Compound & Space group & Case & Theory & Calculated direct gap E$_{g}$,dir [eV] \\
\hline
CsRbAl2S4 & C2 & -1% uniaxial strain along [010] & N12-SX & 4.570 \\